DFT results

r²SCAN gives Pd5P2 (palladium phosphide) (space group C2/c, no. 15) a volume of 14.9 Å³/atom.
r²SCAN predicts that LaB2C (space group Pbam, no. 55) has a calculated band gap of 0.00 eV.
HSE gives Li2ThSnCl8 (lithium thorium tin chloride) (space group P-1, no. 2) a calculated least direct gap of 4.36 eV, a calculated band gap with spin-orbit coupling of 4.19 eV and a calculated least direct gap with spin-orbit coupling of 4.24 eV.
r²SCAN gives intermetallic Fe4Rh3Ir (space group Pmmm, no. 47) a magnetisation of 1.91 T and a spin polarisation at Fermi level of -81 %.
r²SCAN gives Hf2TiAs3 (hafnium titanium arsenide) (space group P-3m1, no. 164) a states at the Fermi level of 0.42 per eV per atom.
r²SCAN gives intermetallic Hf2ZrZn (space group P2/m, no. 10) a states at the Fermi level per eV per atom of its element (Hf 5d) of 0.50, a states at the Fermi level per eV per atom of its element (Zr 4d) of 0.78 and a states at the Fermi level per eV per atom of its element (Zn 3d) of 0.010.
r²SCAN gives Nb2Ru5Ge (space group Pbam) a reflectance (450 nm) of 62 %, a reflectance (550 nm) of 59 %, a reflectance (633 nm) of 56 % and a reflectance (650 nm) of 56 %.
r2SCAN+rVV10 gives Ba2GaSe4 (barium gallium selenide) (space group P21/c, no. 14) a gap slope with pressure of -43.3 meV/GPa, a calculated gap slope with log volume of 1.53 eV, a calculated least direct gap slope with log volume of 1.53 eV and a hydrostatic bulk modulus of 35.3 GPa.